Calculated properties

When NbTiO$_4$ [P$\bar{1}$, #2] is calculated with r2SCAN+U, the average Bader charge of Ti is 2.12 e, the average Bader charge of Nb is 2.87 e and the average Bader charge of O is -1.25 e.